Calculated properties

1. SrAl4O7 (space group C2/c), substitutional F impurity at the O site (FO), Wyckoff position 4e (0, 0.47, 0.25), at the chemical potential limit most favorable to the defect: r2SCAN with HSE06 band edges (remark: further charges may be stable) formation energy (EF = Eg/2) -0.03 eV
2. LaPdAs (0001) surface (space group P63/mmc), terminated by half a layer of La, with PdAs beneath: r²SCAN work function Φ 2.0 eV
3. chalcopyrite GaAlAs2, substitutional C impurity at the As site (CAs): r2SCAN with HSE06 band edges trap level Et − Ev (-1/0) 0.05 eV, trap depth Ec − Et (-1/0) 2.03 eV
4. Cu2ZnSi0.667Ge0.333Te4 (space group I-42m), random mixed crystal: HSE06 computed bandgap 0.8 eV
5. Ba3Al2As4 (001) surface (space group Pnma), As-terminated, with 2 Al beneath, from the bulk band edges: HSE06 ionization energy 5.0 eV
6. Ca2Hf7O16 (space group R-3), Hf antisite on the Ca site (HfCa), Δμ at the growth limit of lowest defect ΔHf: r2SCAN with HSE06 band edges formation energy in the +2 charge state with the Fermi level at the valence band maximum -7.18 eV
7. NaCl-type CaSe, interstitial Li atom (Li_i), Δμ at the growth limit of lowest defect ΔHf: r2SCAN+rVV10 with HSE06 band edges formation energy (EF = Eg/2) -0.12 eV
8. PtB2S4O16 (-111) surface (space group P-1), O-terminated, with BO beneath, from the bulk band edges: HSE06 electron affinity χ 3.9 eV
9. W(PO4)F (001) surface (space group C2/c), O-terminated, with O and W beneath, from the bulk band edges: r2SCAN+U electron affinity χ 5.9 eV
10. hcp Co (space group P63/mmc), (0001) surface, ending in Co over Co: r²SCAN surface energy 2.2 J/m²; vs measured: Co (β (HCP), P63/mmc): mean surface energy = 2.1 J/m²
11. Nb2O2(Se2O5)(SeO3)2 (space group Pc), neutral vacant Se site (VSe), 2a position, fractional coordinates 0.67, 0.07, 0.78, selenium-rich environment: r²SCAN defect formation enthalpy ΔHf 3.4 eV
12. BiGa2S4 (101) surface (space group P4/nnc), terminated by half a layer of S, with half a layer of Ga, half a layer of S, S, Ga, S and Bi beneath: r²SCAN Δz of surface S (positive away from the slab center) -0.06 Å
13. Zr2SeS3 (space group C2/m), substitutional F impurity at the Se site (FSe): DD-RSH-CAM trap level Et − Ev (0/+1) 1.49 eV, trap depth Ec − Et (0/+1) 0.01 eV
14. SbSiTe3 (10-17) surface (space group R-3), Te-terminated, with Te (out of SiTe), Si (out of SiTe), Sb, Te and Te beneath, from the bulk band edges: HSE06 electron affinity χ 4.0 eV
15. Ca10(PO4)6Te (01-11) surface (space group P-3), O-terminated, with Ca and O beneath, from the bulk band edges: r²SCAN ionization energy 4.6 eV
16. MgBeSn2As4 (space group I-4), substitutional Sb impurity at the Sn site (SbSn), 2b (0, 0, 0.5): r2SCAN+rVV10 with HSE06 band edges ZPL position for hole capture by a center of charge 0 1.11 eV, Franck-Condon shift dFC for capture of a hole by a center of charge 0 0.17 eV, mean energy of the phonons coupled to hole capture by a centre of charge 0 26 meV, Huang–Rhys factor (lower bound) for hole capture in the 0 charge state 6.6, classical activation energy for non-radiative capture of a hole by the defect with charge 0 1.29 eV, peak photon energy emitted if hole capture by the 0 charge state is radiative 0.94 eV
17. zinc-blende ZnS (space group F-43m), (100) surface, ending in half a plane of Zn over S: r²SCAN Δz of surface Zn (positive away from the slab center) -1.06 Å
18. hexagonal MoP, neutral vacant P site (VP), P-rich chemical potentials: r²SCAN defect formation enthalpy ΔHf 3.2 eV
19. CaCuP2O7 (space group P21/c), (100) surface, ending in Ca over O, from the bulk band edges: HSE06 ionization energy 6.7 eV
20. HgSe0.381Te0.619 (space group P3221), random mixed crystal: HSE06 computed bandgap 1.1 eV
21. CuAlTeSe (010) surface (space group Cc), AlTeSe-terminated, with Cu beneath: r²SCAN Δz of surface Se (positive away from the slab center) 0.31 Å, Δz of surface Te (positive away from the slab center) 0.08 Å, Δz of surface Al (positive away from the slab center) -0.73 Å
22. MgIr2 (10-10) surface (space group P63/mmc), Mg2Ir-terminated, with 2 Ir beneath: r²SCAN Δz of surface Mg (positive away from the slab center) -0.26 Å, Δz of surface Ir (positive away from the slab center) 0.00 Å
23. CaZnF4 (101) surface (space group I41/a), F-terminated, with Ca beneath, from the bulk band edges: HSE06 electron affinity χ 0.8 eV
24. CuBSeS (space group Cc), Se antisite on the B site (SeB), Δμ at the growth limit of lowest defect ΔHf: r2SCAN with HSE06 band edges formation energy in the 0 charge state with the Fermi level at the valence band maximum 3.33 eV, formation energy in the -1 charge state with the Fermi level at the valence band maximum 4.43 eV, formation energy in the -2 charge state with the Fermi level at the valence band maximum 6.35 eV, formation energy in the -3 charge state with the Fermi level at the valence band maximum 8.73 eV
25. YGaF6 (110) surface (space group Fm-3m), terminated by 2 F, with YGaF2 beneath: r²SCAN occupied surface-state level above the bulk VBM 2.92 eV, depth of empty surface states below the conduction band minimum 0.33 eV, direction-averaged surface stress (tensile positive) -0.3 N/m
26. ZnAlON (space group Pmc21), substitutional C impurity at the N site (CN): r2SCAN with HSE06 band edges trap level Et − Ev (0/+1) 0.87 eV, trap depth Ec − Et (0/+1) 2.57 eV, trap level Et − Ev (-1/0) 1.85 eV, trap depth Ec − Et (-1/0) 1.60 eV
27. BiMoO4F (001) surface (space group C2/m), Bi-terminated, with O2F beneath: r²SCAN Δz of surface Bi (positive away from the slab center) -0.09 Å
28. Sr2YbTaO6 (010) surface (space group P21/c), O-terminated, with O and SrO beneath: r²SCAN surface energy 1.3 J/m²
29. cubic spinel Ge3N4, vacant Ge site (VGe), 16d site (0.5, 0.5, 0.5): r2SCAN with HSE06 band edges number of unpaired spins in charge state -2 2, number of unpaired spins in charge state -3 1, number of unpaired spins in charge state -4 0.00
30. PuS (10-11) surface (space group R-3m), S-terminated, with Pu beneath and, on the other side, Pu-terminated, with S beneath: r²SCAN γ_avg 1.62 J/m², isotropic part of the mean tensile surface stress 0.0 N/m
31. alpha-Al2O3 (space group R-3c), Cl-Zr pair (ClO–ZrAl): HSE06 total magnetic moment in charge state +2 0 μ_B, total magnetic moment in charge state +1 1 μ_B
32. MgZn2F6 (110) surface (space group P42/mnm), terminated by 3 F, with Mg2Zn4F6 beneath, from the bulk band edges: r²SCAN ionization energy 9.2 eV